Computed values

Compound; Symmetry; Theory; Alloy formation enthalpy from the I-42d parent compounds MgCdO2 and MgZnO2 [meV atom⁻¹]
Mg2ZnCdO4; I-4, No. 82; TPSSh; 11.05